Computed values

monoclinic ZnNiSi2O6 (space group C2/c)
functional: PET-OMat-S (machine-learned potential)
min. optical phonon freq. at Γ (imag. as negative): 93.43 cm⁻¹

orthorhombic HfGeO4 (space group Cmmm)
functional: r2SCAN+D3(BJ)
min. optical phonon freq. at Γ (imag. as negative): 133.4 cm⁻¹

trigonal ordered Cd0.25Hg0.25Zn0.5Se (space group P3m1)
functional: PET-OMAD-S (machine-learned potential)
min. optical phonon freq. at Γ (imag. as negative): 23.14 cm⁻¹

cubic ScSn3Ge4 (space group Pm-3m)
functional: MACE-MPA-0 (machine-learned potential)
min. optical phonon freq. at Γ (imag. as negative): -58.91 cm⁻¹